Simulation summary

With GGA-PBEsol, we obtain for palladium-site cobalt in Ga4NiPd2Ca in No. 166 (1 in 8) an energy of substitution of 0.8 eV.
With HSE06, we obtain for Al substituting for Zn in ZnTiNb2O8 in P2 (1 in 4) (remark: doubtful: it includes the strain energy of another functional's geometry) an energy of substitution of -2.4 eV.
Calculations on silver-site copper in Al5AgCo4 in No. 123 (1 in 4) with MACE-MPA-0 (machine-learned potential) yield an energy of substitution of -0.1 eV.
With r2SCAN+SOC, we obtain for niobium-site vanadium in NbSi in No. 198 (1 in 16) (remark: doubtful: it includes the strain energy of another functional's geometry) an energy of substitution of 0.3 eV.
Calculations on Bi substituting for Sn in Ag2CuSnS4 in I-4 (1 in 4) with r2SCAN+D3(BJ)-ATM yield an energy of substitution of 1.1 eV.
With HSE06, we obtain for aluminum-site silver (next to 3 C) in Al8C3N4 in No. 166 (1 in 24) an energy of substitution of 6.2 eV.
Calculations on tin-site beryllium in Cu3Au-type SnPt3 (1 in 8) with GGA-PBEsol yield an energy of substitution of 0.5 eV.
Calculations on cadmium-site palladium in zinc-blende CdS in No. 216 (1 in 16) with GGA-PBEsol yield an energy of substitution of 2.4 eV.